1. Pt2PdCo3 [P3m1]: LDA average DOS within approximately ±0.2 eV of the Fermi level 1.078 states/eV per atom, DOS spin polarization near EF -59.11 %, max. atomic spin moment ms 1.890 μ_B
2. RuFeP4 [P2/m], ε_biax = -1% in the (001) plane: r2SCAN+rVV10 hole effective mass (harmonic mean over directions) 0.355 m_e, E_strain 4.306 meV/atom, average in-plane normal stress (+ tensile, − compressive) -5.079 GPa
3. Ir3Co4 [Immm], at 3 gigapascals: BEEF-vdW (remark: doubtful) V/N 12.4 A^3/atom
4. CrPt6Ga [P4/mmm]: r2SCAN average DOS within approximately ±0.2 eV of the Fermi level 1.048 states/eV per atom, DOS spin polarization near EF 41.13 %, max. atomic spin moment ms 3.251 μ_B
5. MgZnSn2As4 [Aem2]: r2SCAN density 4.903 g/cc, mean NN distance 2.509 Å, lattice parameter a 8.432 Å, unit-cell parameter b 8.432 Å, lattice parameter c 11.94 Å
6. SrCaO2 [P-3m1]: rigid-ion Morse (force field) total energy minus that of the P-3m1 configuration in which 25% of pairs are unlike -0.056 meV/atom
7. HfTa3Si2C6 [P3m1]: LAK average DOS within approximately ±0.4 eV of the Fermi level 0.214 states/eV per atom
8. BeCAs2 [I-42d]: HSE06 V/N 15.0 A^3/atom
9. MgZn2Cl6 [C2/m]: rVV10 conduction-band effective mass 0.40 m_e
10. In3AlP3As [Cm], ε_biax = +1.2% in the (010) plane: r2SCAN hole effective mass (harmonic mean over directions) 0.204 m_e, E_strain 3.136 meV/atom, average in-plane normal stress (+ tensile, − compressive) 1.663 GPa
11. Al2Te3 [I41md]: r2SCAN calculated direct band gap 2.328 eV; vs expt.: Al2Te3 (hexagonal, P63mc): band gap = 2.3 eV
12. Ba3SrTa2O9 [P63/m]: DD-r2SCANH calculated direct band gap 6.932 eV
13. MnPbSb2O8 [Cmmm]: PBEsol bulk modulus B 136 GPa
14. Ta2Nb2Ni5 [Immm], keeping the Ta2Nb2Ir5 lattice: HSE06 calculated band gap Eg 0.00 eV
15. MgC2 [P42/mnm], -1.5% biaxial strain in the (100) plane: HSE06 (remark: doubtful) hole effective mass (harmonic mean over directions) 1.311 m_e
16. MoMn3Pd12 [P4/mmm]: PBEsol V/N 14.4 A^3/atom
17. CoPtNi2Si4 [Pmm2]: GFN1-xTB (tight binding) V/N 13.3 A^3/atom
18. YNi2P2 [Fddd], keeping the YNi2B2 lattice: BEEF-vdW calculated band gap Eg 0.00 eV
19. Ti5V2 [R-3m]: PET-OMat-S (machine-learned potential) Hill shear modulus 24.87 GPa, Young's modulus (Voigt–Reuss–Hill average) 69.38 GPa, elastic constant C11 144.6 GPa, elastic constant C12 108.9 GPa, elastic constant C13 79.10 GPa, elastic constant C33 167.7 GPa
20. A15 V3Sn, ε_biax = -0.5% in the (111) plane: r2SCAN-L (remark: doubtful: the average over energy may be far from the value at the Fermi level itself, and can even change the other way) average DOS within approximately ±0.2 eV of the Fermi level 1.529 states/eV per atom
21. Mg4Sn3S7 [Imm2]: r2SCAN conduction-band effective mass 0.55 m_e
22. InGaS2Se [Cm]: MS2 calculated direct band gap 0.917 eV
23. CeSb5 [C2/m]: PBEsol V/N 26.2 A^3/atom
24. C16H2Br2F10N4 [P-1], at 4 GPa: LDA hole effective mass (harmonic mean over directions) 2.094 m_e
25. Hf2SnSe6 [C2/m], +1.8% shear strain between [010] and [100]: r2SCAN+rVV10 calculated band gap Eg 0.58 eV
26. SnSeTe [P1]: B1WC calculated direct band gap 0.827 eV
27. CsAuS2O8 [P-1], keeping the RbAuS2O8 lattice: GW (G₀W₀@HSE06) calculated direct band gap 5.644 eV
28. IrCu11 [P-62m], +3% biaxial strain in the (11-20) plane: PET-OMat-S (machine-learned potential) E_strain 14.28 meV/atom, average in-plane normal stress (+ tensile, − compressive) 6.026 GPa
29. TaRh [Cmmm]: PBEsol wavenumber of the lowest-lying optical phonon at the Brillouin zone centre (negative if imaginary) 53.26 cm^-1
30. Cd4ZnGaN2 [P-6m2]: r2SCAN formation enthalpy 0.46 eV atom⁻¹
31. PoSbBr [P3m1]: vdW-DF-cx V/N 32.8 A^3/atom
32. Zn2PbSe4 [I-42m]: SevenNet-0 (machine-learned potential) bulk modulus B 34 GPa